Simulation summary

Within DFT (LDA), neutral v_S (4-fold site) in Mo2SBr2 (Cmcm) (vs. pure elements, 30 atoms/cell) (remark: doubtful: it includes the strain energy of another functional's geometry) is found to have a defect formation energy of 3.68 eV.

Within DFT-PBEsol, a neutral Bi vacancy (site 3 of 3) in PtBi2 (P31m) (27-atom cell, Pt-rich) (remark: doubtful: it includes the strain energy of another functional's geometry) is found to have a defect formation energy of 1.27 eV.

Neutral v_Nb in Ta3NbC4 (Pm-3m) (vs. pure elements, 32 atoms/cell) was studied in PET-OMat-S (machine-learned potential), where its defect formation energy equals 3.52 eV.

Neutral Zn_Cd in MgCdZnO3 (P2_1) (vs. pure elements, 24 atoms/cell) was studied in DFT (LDA) (remark: doubtful: it includes the strain energy of another functional's geometry), where its defect formation energy equals -0.80 eV.